1. a-SiO$_2$ (4.1 OH/nm²), reaction Ru(tmm)(CO)3 → Ru(tmm)(CO)2* + CO (Ru(tmm)(CO)3 = tricarbonyl(trimethylenemethane)ruthenium) at a full inhibitor layer of CF3COOH (bound by CF3COOH + OH* → C2O2F3* + H2O; 3.4 per nm²), A = 1.45 nm², P = 10 Pa: transition-state theory on rev-vdW-DF2//r²SCAN+rVV10 (remark: not checked against measurements; an unconfirmed saddle; one patch of a glass that a learned potential made; the separated products may be too high; the slab has a lower form; with estimated vibrations) lg(r$_{net}$ / s⁻¹) per site, competing pathways excluded, T = 150 °C -23.7, lg(r$_{net}$ / s⁻¹) per site, competing pathways excluded, T = 250 °C -19.5, lg(r$_{net}$ / s⁻¹) per site, competing pathways excluded, T = 350 °C -16.7